## tetragonal Ru₂Al₃ [I4/mmm, #139], Ir diffusion via vacancies, substituting for Ru, as a complex with a vacant Ru site
DFT (r2SCAN) results
remark: not checked against measurements
solute-vacancy binding energy (positive if they attract): 0.08 eV

## HfF4(-111), reaction Hf* + 4 F* + HCl(g) → Hf vacancy + HfF3Cl(g) + HF(g) at a top Hf atom (originally bonded to 6 F), 1.78 nm² cell
r2SCAN+rVV10 results
remark: this method missed its lab check on which materials etch
overall reaction energy per atom removed: 3.14 eV

## F-terminated amorphous HfO₂ (6.7 F nm⁻²), surface O atom (bonded to 2 Hf, and to Si of the adsorbate; 2.8 Å below the adsorbate-free surface's top heavy atom) beside intact adsorbed SiF4, coverage = 0.84/nm2
r2SCAN on r2SCAN+rVV10 geometries results
remark: one small patch, and a learned potential made the glass; the surface is metastable, as it has a lower form; a bond of the surface opens
Bader charge of O (ground state): -1.51 e
Bader charge of O (with the core hole, counting its charge): -0.88 e

## sapphire (aluminum oxide), defect pair of a F atom occupying an O lattice site and a N atom occupying an O lattice site, charge -1, spin 1/2, about C1 symmetry, nucleus: O with 4 Al at 1.82 to 2.01 Å, 3.46 Å from the atom with the most spin
hybrid DFT (HSE06) results
remark: this charge is never the stable one
net p spin on the atom (in its PAW sphere): 0.004 electrons

## Zn₂SnO₄ (P₄₁₂₂) doped with 3.1×10^21 cm^-3 Ta on Zn sites (12.5% substitution), neutral impurity under periodic boundary conditions, site surrounded by 6 O, site-symmetry group 1, cell held at the undoped r2SCAN lattice, without spin-orbit coupling
HSE06 on r2SCAN geometries results
remark: not checked against measurements
calculated band gap of the undoped host: 3.228 eV
calculated gap between the doped cell's filled and empty bands (at the sampled k-points): 0.433 eV

## beta-gallium(III) oxide [C2/m, #12], defect pair of an Al atom occupying a Ga lattice site and a Li atom occupying a Ga lattice site, charge -1, spin 1/2, on the Ga site with 4 O at a mean 1.84 Å and the Ga site with 6 O at a mean 2.00 Å, about C1 symmetry, nucleus: Ga with 6 O at 1.84 to 2.15 Å, 4.28 Å from the atom with the most spin
DD-PBE0 on HSE06 geometries results
remark: the isotropic part lacks core polarization
isotropic ⁶⁹Ga hyperfine coupling a: -2.92 MHz
axial ⁶⁹Ga hyperfine coupling b (A∥ = a + 2b): 0.21 MHz

## fluorinated monoclinic HfO2(-111), with 18.3 F per nm², reaction Hf(C2H5)3* + F* → Hf vacancy + HfF(C2H5)3(g) at a top Hf atom (originally bonded to 6 F; already out on the surface, 6.3 Å from its lattice site), in a rebuilt form of the surface, 1.31 nm² cell
r2SCAN+rVV10 results
remark: not checked against measurements; the surface has many rebuilt forms, and lower ones may exist; the surface is metastable, as it has a lower form
desorption energy of the etch product: 2.53 eV

## a free-standing (101) film of 6 cation layers cut from tetragonal (P42/nmc) Hf0.5Zr0.5O2, indexed on a 3.6 × 3.6 × 5.2 Å cell, Hf and Zr in alternate planes, bare, doped with 1 Ce for Hf per 45 Å² cell, dopants in the middle layers
r2SCAN+rVV10 results
remark: not checked against measurements; the k-mesh can miss a band edge
ionisation energy (mean of both faces): 7.15 eV
electron affinity (mean of both faces): 5.14 eV
calculated band gap (counting any surface states): 2.01 eV

## α-cristobalite SiO₂(101) surface with 4.9 single silanol groups per nm², band of the Hf-N stretch of N bonded to two C and Hf (mixed with the N-C stretch of CH2 bonded to C and N; the 2nd highest in wavenumber of 3 such; one mode per cell) at the reacting site after the step O-H* + Hf(NEtMe)4 → O-Hf(NEtMe)3* + HNEtMe, in-plane cell area of 1.6 nm²
rev-vdW-DF2 results
remark: not checked against measurements; the product may have lower forms
infrared intensity (per cell, field normal to the surface): 1.9 km/mol

## SiH2Cl adsorbed on Si-terminated tetragonal WSi2(112) precovered with 12.1 F per nm², 1.24 nm² cell
rev-vdW-DF2 results
remark: the surface itself rearranges; the layer rearranges into a higher form than its reference, and a lower one may exist; the layer has a lower arrangement that the search missed; the search may have missed a lower arrangement of the layer; may include a further rebuilding of the surface
shortest bond from adsorbate Si to surface Si: 2.38 Å
Si-H bond length within the adsorbate: 1.49 Å
Si-Cl bond length within the adsorbate: 2.09 Å

## Zn monomer on bare InP(110)
transition-state theory on HSE06//r2SCAN+rVV10 with r2SCAN+rVV10's prefactor results
remark: the same calculation in r2SCAN+rVV10 missed its lab check on barriers; the adatom is metastable, as it's lower once it enters or rearranges the surface
rate per path of hopping in the second easiest direction (25 °C): 170 s⁻¹
rate per path of hopping in the second easiest direction (100 °C): 33000 s⁻¹
rate per path of hopping in the second easiest direction (250 °C): 1.3e+07 s⁻¹
rate per path of hopping in the second easiest direction (400 °C): 3.8e+08 s⁻¹

## regular Al-O bond near the interface of Al₂O₃ on cation-terminated In₀.₅Ga₀.₅As(001), 1.3 Å into the amorphous Al2O3 from interface 1, the upper cation-terminated (001) face of In0.5Ga0.5As against Al2O3, total charge 0, reaction: among the atoms of Al-O + HCl, a step that breaks In-Cl, O-Al, Al-O and O-H and forms As-In, O-H, Al-O and Al-Cl
r2SCAN+rVV10 results
remark: one path at one site in one model; an end point may not be fully relaxed; the path dips below its end; not checked against measurements
energy of the final state relative to the neutral site alone and HCl in the gas: 0.60 eV

## monoclinic zirconium dioxide (ZrO₂) [P2₁/c, #14], shear along [00-1] on (110) with the remaining stresses relaxed, baddeleyite cell with a < b < c and β = 99°
DFT (r2SCAN) results
distance between the Zr-O neighbours that the load stretches most (at 11% shear strain): 2.533 Å
distance between the Zr-O neighbours that the load stretches most (at 11.4% shear strain): 2.566 Å
distance between the Zr-O neighbours that the load stretches most (at 11.8% shear strain): 2.610 Å
distance between the Zr-O neighbours that the load stretches most (at 12.2% shear strain): 2.703 Å

## cubic zirconium nitride (ZrN) [Fm-3m, #225], relaxed [111] tensile loading at a fixed hydrostatic pressure of 8 GPa, with the pressurized crystal as the stress and strain reference
DFT (PBEsol) results
true tensile stress (at 1% tensile strain): 3.35 GPa
true tensile stress (at 2.5% tensile strain): 8.43 GPa
true tensile stress (at 5% tensile strain): 16.8 GPa
true tensile stress (at 7.5% tensile strain): 25.4 GPa
true tensile stress (at 10% tensile strain): 33.9 GPa
true tensile stress (at 12.5% tensile strain): 42.2 GPa

## a-InGaZnO₄ obtained at a quenching rate of 3 K ps⁻¹, O atom (neighbours Ga at 1.83 Å (which has 5 O), In at 2.08 Å (6 O), In at 2.12 Å (5 O)), pristine, quenched model 5, 1 eV broadening, energies calibrated against the measured ZnO peak
LAK with a full core hole on r2SCAN geometries results
remark: not checked against measurements; a learned potential made the glass
peak cross-section of the O K-edge absorption (1st of 3 peaks): 0.81 Mb
peak cross-section of the O K-edge absorption (2nd of 3 peaks): 0.86 Mb
peak cross-section of the O K-edge absorption (3rd of 3 peaks): 0.79 Mb

## amorphous In-Zn oxide (In:Zn = 1:5), O atom (bonded to 4 Zn; 2.75 Å from the defect) at an O vacancy with one H 2.7 Å away (charge -1; as H on metal; the missing O was bonded to 4 Zn; the metals nearest to the vacant site are Zn at 1.6 Å, Zn at 1.7 Å, Zn at 1.7 Å, Zn at 2.8 Å and Zn at 3.1 Å)
HSE06 on r2SCAN geometries results
remark: such values missed their lab check; a learned potential made the glass; metals trap two of the electrons, and in HSE06 such forms are almost never as stable as charge +1; the sign means little, as η is near 1
quadrupole coupling C_Q of ¹⁷O: 1.03 MHz

## intermediate on the gas-phase potential energy surface for IrCl(CO)₃ + SiHCl₃ → Ir(SiCl₃)(CO)₃ + HCl, S = 0, has the new Ir–Si bond and the Ir–Cl bond to be cleaved, lacks the other reacting bonds
PW6B95-D3(BJ)//ωB97X-D3(BJ) results
remark: not checked against measurements
enthalpy at 298 K relative to the separated reactants: -61.5 kJ/mol

## 3R-like MoSi₂N₄ homobilayer with the stacking sequence AbBcBbA BcCaCcB, ε_biaxial = -2%, registry given bottom first, anions in caps
rev-vdW-DF2 results
remark: not checked against measurements
valence band maximum relative to the vacuum above: -5.718 eV
conduction band minimum relative to the vacuum above: -3.596 eV

## HfSiO4 [I41/amd], Ti on Hf's site next to interstitial H, in its lowest form at each charge
hybrid DFT (HSE06) results
remark: the pair may not be bound; the supercell may bias an open shell's anisotropy; not checked against measurements
slope of the formation energy with tensile biaxial strain in the (001) plane (charge -2, Fermi level at the valence band top): 36 meV/%
slope of the formation energy with tensile strain under uniaxial stress along [100] (charge -2, Fermi level at the valence band top, minimum over orientations): -9 meV/%
slope of the formation energy with tensile strain under uniaxial stress along [100] (charge -2, Fermi level at the valence band top, maximum over orientations): 43 meV/%

## the gas-phase ion-pair formation e⁻ + WO2H(OiPr) → WO2(OiPr)⁺ + H⁻ + e⁻
CCSD(T)//ωB97X-D3(BJ) results
remark: not checked against measurements; some of this molecule's thresholds have a large triples correction
thermochemical threshold energy at 0 K: 11.20 eV

## H at an interstitial site in amorphous In-Ga-Mg oxide (In:Ga:Mg = 1:1:1 at. ratio), 154-atom model no. 5
DD-PBE0 results
remark: a learned potential made the glass; the activation energy is too high, to judge by measurements on In-Ga-Zn oxides
long-range migration barrier from the deepest site (charge +1): 1.99 eV

## formation of SiH₃SiHSiH₃* and H* from Si₃H₈* on the Co/Si-terminated CoSi(100) slab with CO preadsorbed at a surface density of 3.4 nm⁻², in-plane cell area 1.17 nm²
harmonic transition-state theory on rev-vdW-DF2 results
remark: this method missed its lab check on clean surfaces' barriers; the barrier may be too low, as DFT didn't follow the whole path
log10 of the reaction probability per collision from the gas (300 °C, if the layer doesn't block it): 0.0

## elementary step TaBr₅* → TaBr₄* + Br* on the Si termination of TaSi₂(10-12) at 7.9 nm⁻² Cl precoverage, in-plane cell area 1.53 nm²
r2SCAN+rVV10//rev-vdW-DF2 results
remark: the same calculation in rev-vdW-DF2 missed its lab check on clean surfaces' barriers; the surface itself rearranges; the layer rearranges into a lower form than its reference; counts from the reactant's rearranged layer; the top may be too high, as its layer is in a higher form than the reactant's; may include a further rebuilding of the surface
activation barrier from the adsorbed reactant: 1.27 eV

## Mo(110)/w-Al₀.₆₇Sc₀.₃₃N(0001)/Mo(110) capacitor in short circuit, 8 cation planes thick, ordered alloy with zigzag chains of the rarer cation, bcc Mo strained to fit the film, single domain, with Si in place of all the outermost cations at its top interface, polarized toward the top interface
TASK on r2SCAN+rVV10 geometries results
remark: not checked against measurements
out-of-plane electric field in the film (negative if it opposes the polarization): 6.4 MV/cm

## amorphous mixed oxide of indium, gallium and zinc in the atomic proportions 3:2:1, Ga atom (bonded to 4 O; 3.87 Å from the defect) at an O vacancy (charge 0; the missing O was bonded to 1 In, 1 Ga and 1 Zn; nearest metals In at 1.8 Å, Ga at 2.5 Å, Zn at 2.6 Å, Zn at 2.7 Å and In at 3.3 Å)
DFT (r2SCAN) results
remark: such values missed their lab check; a learned potential made the glass; it may ionize in a larger cell
quadrupole coupling C_Q of ⁷¹Ga: 10.4 MHz
field-gradient asymmetry η: 0.79

## monoclinic Hf₀.₂₅Zr₀.₇₅O₂, space group P21/c, with Ti substituted on 3.12% of the cation sublattice, zero stress, one Zr₂₄Hf₇TiO₆₄ special quasirandom structure (SQS)
DFT (LDA) results
mean static permittivity (at fixed strain): 19.6
lowest principal static permittivity (at fixed strain): 15.8
middle principal static permittivity (at fixed strain): 20.5
highest principal static permittivity (at fixed strain): 22.6

## H₂ adsorption complex on clean Pd(111), molecular adsorption, coverage 0.95 nm⁻²
r2SCAN+rVV10 results
remark: at best metastable, as a reacted form is lower in r2SCAN+rVV10
shortest bond from adsorbate H to surface Pd: 1.72 Å
largest change in H-H bond length on adsorption: 0.118 Å

## wurtzite-phase Al₀.₆₇Sc₀.₃₃N (0001) layer between two grounded Ti-terminated TiN (111) contacts, 8 cation planes, ordered alloy, zigzag minority-cation chains, rock-salt TiN matched to film, abrupt, single domain, Mo-for-metal swap in the first electrode plane at the top interface, polarized toward the top interface
PBEsol with a finer k-mesh on r2SCAN+rVV10 geometries results
remark: the same calculation in HSE06 missed its lab check; the electrode is strained by up to 5.6%
electron barrier (interface that the polarization points away from): 0.50 eV
electron barrier (interface that the polarization points toward): 1.41 eV
hole barrier (interface that the polarization points away from): 2.38 eV
hole barrier (interface that the polarization points toward): 1.47 eV

## zinc oxide (ZnO), defect pair of an Ag atom occupying a Zn lattice site and a N atom occupying an O lattice site, ground-state configuration in each charge state
DD-r2SCAN results
remark: not checked against measurements
lowest principal value of the elastic dipole (positive if it expands the crystal) (charge 0): 6.0 eV
middle principal value of the elastic dipole (positive if it expands the crystal) (charge 0): 8.0 eV
highest principal value of the elastic dipole (positive if it expands the crystal) (charge 0): 9.7 eV

## amorphous mixed oxide of indium, gallium and zinc in the atomic proportions 2:1:3, Zn atom (bonded to 5 O at 1.89 to 2.41 Å), defect-free, melt-quenched sample 4
HSE06 on r2SCAN geometries results
remark: such values missed their lab check; a learned potential made the glass
quadrupole coupling C_Q of ⁶⁷Zn: -22.7 MHz

## cleavage of the ring–SiI₃ bond in cyclo[CH(SiI₃)CHCHCHCH]*, giving (Cp)* and SiI₃*, on the (010) face of NiSi terminated by Ni/Si (axes b < a < c)
rev-vdW-DF2 results
remark: not checked against measurements; an adsorbate has partly split
reaction energy (each species adsorbed separately): -1.15 eV

## aqueous cleavage of the Hf-O bond of Hf(OH)3-OAl(OH)2(H2O) (a cluster model of doped or mixed HfO2) by F⁻, explicit solvation by 3 further H2O, 1 mol dm⁻³ etchant, mechanism in which the metal first coordinates the new ligand
ωB97M-V/SMD//B3LYP-D4 results
remark: this method missed its lab check; includes the metal's uptake of water; the metal may hold too few waters; forms with a further bridge, which can be much lower, were left out
electronic energy of the second transition state relative to the separated reactants (Hf-O breaks): -150.4 kJ/mol